DFT results

compound	case	theory	remark	result
SiH3SiH2 adsorbed on CsCl-type RuSi(110), Ru/Si termination, O precoverage 13.4 nm⁻²	periodic surface cell of 0.97 square nanometres	rev-vdW-DF2	the surface itself rearranges; the layer rearranges into a higher form than its reference, and a lower one may exist; the layer has a lower arrangement that the search missed; may include a further rebuilding of the surface	net QTAIM charge on the adsorbate 0.25 e; work-function difference between the surface with and without the adsorbate 0.08 eV; harmonic ν_max of the adsorbate 2191 1/cm
InMe3 adsorbed on GaN(10-10), with one OH on each top Ga and one H on each top N	coverage 1.01 per nm², intact	r²SCAN+rVV10	at best metastable, as a reacted form is lower in r2SCAN+rVV10	net atoms-in-molecules (Bader) charge on the adsorbate -0.03 e; shift in the local vacuum level above the surface upon adsorption 0.36 eV
SiH2I adsorbed on Co/Si-terminated CoSi(100) precovered with 3.2 Me-amd per nm²	1.56 nm² cell, Me-amd: N,N'-dimethylacetamidinate	rev-vdW-DF2	the layer has a lower arrangement that the search missed	net QTAIM charge on the adsorbate -0.32 e; work-function difference between the surface with and without the adsorbate 0.86 eV; harmonic ν_max of the adsorbate 2083 1/cm
Ir(CH2CHCH2)3 adsorbed on Ir(111) with a precoverage of 5.0 CH3C nm⁻²	periodic surface cell of 1.61 square nanometres	rev-vdW-DF2	-	net QTAIM charge on the adsorbate -0.10 e; work-function difference between the surface with and without the adsorbate -0.35 eV; harmonic ν_max of the adsorbate 3102 1/cm
CH3CHI(ad) on a Ru(0001) slab preloaded with 2.5 acac ligands per nm²	1.59 nm² cell, acac: acetylacetonate	rev-vdW-DF2	-	net QTAIM charge on the adsorbate -0.19 e; work-function difference between the surface with and without the adsorbate -0.18 eV; harmonic ν_max of the adsorbate 3127 1/cm
H2O/RhAl(110) adsorption system (Al/Rh-terminated, 3.0 AlCl/nm² preadsorbed)	periodic surface cell of 1.01 square nanometres	rev-vdW-DF2	the search may have missed a lower arrangement of the layer	net QTAIM charge on the adsorbate -0.09 e; work-function difference between the surface with and without the adsorbate -0.68 eV; harmonic ν_max of the adsorbate 3482 1/cm